First-principles data

With GGA-PBE, we obtain for NiIr in P4/mmm, No. 123 (remark: doubtful: the cell and its end members may not have kept one structure) a ΔE_mix vs. Fm-3m Ir and Fm-3m Ni of 47.71 meV per atom. With GGA-PBE, we obtain for NiIr₃ in Pm-3m, No. 221 a ΔE_mix vs. Fm-3m Ir and Fm-3m Ni of 89.20 meV per atom, a Poisson's ratio (Voigt–Reuss–Hill average) of 0.283, a v_L (polycrystal) of 5.139 km s⁻¹, a transverse sound velocity v_t of the polycrystalline aggregate of 2.827 km s⁻¹ and a Debye temperature from elastic constants of 391.0 K.